DFT results

Task: estimate the HSE result for hexagonal MoRuSi (molybdenum ruthenium silicide) (P6̄m2, hexagonal).
Answer: computed band gap 0.00 eV